Computed values

formula; symmetry; system; theory; remark; result
Al7BN8; Cm; Y on B's site, an ordered alloy; r²SCAN; "this charge state isn't settled; may be far off, from a poor partition"; net atomic charge of Y from Bader analysis, defect charge state -2 1.97 e
monoclinic zirconia; -; Y on the Zr site; r²SCAN; this charge state isn't settled; net atomic charge of Y from Bader analysis, defect charge state +1 2.23 e
wurtzite ZnO; P63mc; Y on Zn's site; r²SCAN; -; net atomic charge of Y from Bader analysis, defect charge state +1 2.16 e
tetragonal hafnium oxide; -; Y on the Hf site; r²SCAN; this charge state isn't settled; net atomic charge of Y from Bader analysis, defect charge state +1 2.26 e
clean Y2O3(111) surface of the bixbyite phase; -; top Y atom (originally bonded to 5 O) carrying 2 acac (the surface has 2 H on its O atoms), 1.94 nm² cell; r2SCAN+rVV10; a state may be metastable; "Bader charge of the Y atom 2.20 e; sum of the Bader charges of the ligands -1.75 e; Δz of the Y atom (positive outward) 0.02 Å; shortest bond length between the Y atom and the surface 2.18 Å; no. of Y-surface bonds left 4"
beta-silicon nitride; P6_3/m, no. 176; Y on the Si site; r²SCAN; -; "net atomic charge of Y from Bader analysis, defect charge state 0 2.07 e; net atomic charge of Y from Bader analysis, defect charge state -1 2.02 e"
rutile tin dioxide; P4_2/mnm, no. 136; Y on the Sn site; r²SCAN; -; net atomic charge of Y from Bader analysis, defect charge state -1 2.27 e